Simulation summary

crystal  symmetry  theory  formation enthalpy [eV per atom]
Ge2SbGaTe5  P3m1  DFT-LDA  -0.12